| Formula | Case | Method | Remark | Result |
|---|---|---|---|---|
| a Si vacancy with 2 N in place of 2 C beside it near the interface of SiO2 on the polar faces of 4H-SiC | 3.2 Å into the 4H-SiC from interface 1, the Si face, (0001), of 4H-SiC against SiO2 | DFT-HSE06 | one site in one model | net spin magnetic moment in charge state -1 1 μ_B; Hirshfeld spin moment of the C atom carrying the most spin, charge state -1 0.57 μ_B |
| a Si vacancy with added H near the interface of SiO2 on Si(001) (model 2) | 2.7 Å into the Si from interface 1 | DFT-HSE06 | one site in one model | net spin magnetic moment in charge state +1 0.00 μ_B; d_min of the H atom (bond to Si, q = +1) 1.506 Å; atomic charge of H in the intrinsic atomic orbital basis, charge state +1 -0.10 e |
| oxygen vacancy with 2 incorporated fluorine atoms near the interface of amorphous HfO₂ on amorphous Al₂O₃ | 0.1 Å deep in a-Al₂O₃, measured from interface 1 | DFT-HSE06 | one site in one model; its depth differs with its charge | net spin magnetic moment in charge state 0 0.00 μ_B |
| an O vacancy with added H near the interface of SiO2 on Si0.5Ge0.5(001) strained to Si | 0.3 Å into the Si0.5Ge0.5 from interface 1 | DFT-HSE06 | one site in one model | net spin magnetic moment in charge state -1 0.00 μ_B; d_min of the H atom (bond to Si, q = -1) 1.482 Å; atomic charge of H in the intrinsic atomic orbital basis, charge state -1 -0.11 e |
| germanium vacancy (V_Ge) near the interface of SiO₂ with (110)-oriented Si₀.₇₅Ge₀.₂₅ biaxially strained to match silicon | at a depth of 4.8 Å in the Si₀.₇₅Ge₀.₂₅ from interface 1, with 1 Ge + 3 Si as nearest neighbors | DFT-HSE06 | one site in one model; the carrier is trapped on other atoms nearby | net spin magnetic moment in charge state -1 1 μ_B; d_min(Si–Si) across the vacancy, q = -1 2.44 Å; Hirshfeld spin moment of the Ge atom carrying the most spin, charge state -1 0.39 μ_B |
| an O vacancy near the interface of GeO2 on Ge(111) | 4.7 Å into the amorphous GeO2 from interface 1, at a site bonded to 2 Ge | DFT-HSE06 | one site in one model | net spin magnetic moment in charge state +1 1 μ_B; d_min(Ge–Ge) across the vacancy, q = +1 4.29 Å; Hirshfeld spin moment of the Ge atom carrying the most spin, charge state +1 0.61 μ_B |
| missing O atom near the interface of a Si₂N₂O film on Si(001) | z = 1.9 Å into a-Si₂N₂O (z = 0 at interface 1), bonding neighbors: 2 Si | DFT-HSE06 | one site in one model | net spin magnetic moment in charge state +2 0.00 μ_B; d_min(Si–Si) across the vacancy, q = +2 3.64 Å |
| V_O–F complex near the a-Al₂O₃/β-Ga₂O₃(-201) interface | interface 1, 6.0 Å deep in β-Ga₂O₃ | DFT-HSE06 | one site in one model | net spin magnetic moment in charge state +1 0.00 μ_B; d_min of the F atom (bond to Ga, q = +1) 1.957 Å; atomic charge of F in the intrinsic atomic orbital basis, charge state +1 -0.44 e |
| O_i near the a-Al₂O₃/a-In₃GaZn₂O₈ interface | in a-Al₂O₃ 1.4 Å from interface 2, nearest neighbours 1 Al + 2 O when q = +2, 3 Al + 1 In when q = -2 | DFT-HSE06 | one site in one model | net spin magnetic moment in charge state -1 1 μ_B; d_min of the O atom (bond to Al, q = -1) 1.847 Å; atomic charge of O in the intrinsic atomic orbital basis, charge state -1 -0.84 e; Hirshfeld spin moment of the O atom carrying the most spin, charge state -1 0.71 μ_B |
| N vacancy with added H and F near the interface of Si3N4 on the polar faces of GaN | 1.4 Å deep in GaN, interface 1, Ga-face (0001) GaN/Si₃N₄ | DFT-HSE06 | one site in one model | net spin magnetic moment in charge state +3 0.00 μ_B |
| Ge at an interstitial site near the interface between HfO₂/SiO₂ and strained Si₀.₇₅Ge₀.₂₅(001) (in-plane lattice parameter of Si) | 0.9 Å into the Si0.75Ge0.25 from interface 4, the lower (001) face of Si0.75Ge0.25 against SiO2, bonded to 3 O at charge +2, bonded to 2 Si at charge -1 | DFT-HSE06 | one site in one model; its depth differs with its charge | net spin magnetic moment in charge state +2 0.00 μ_B; d_min of the Ge atom (bond to O, q = +2) 1.918 Å; atomic charge of Ge in the intrinsic atomic orbital basis, charge state +2 0.94 e |
| interstitial H near the interfaces of the Si(001)/SiO₂/HfO₂ stack | 2.0 Å into amorphous HfO₂ from interface 3 (the second SiO₂/HfO₂ interface), bonded to 1 O at charge +1 and to 2 Hf at charge -1 | DFT-HSE06 | one site in one model | net spin magnetic moment in charge state +1 0.00 μ_B; d_min of the H atom (bond to O, q = +1) 0.998 Å; atomic charge of H in the intrinsic atomic orbital basis, charge state +1 0.36 e |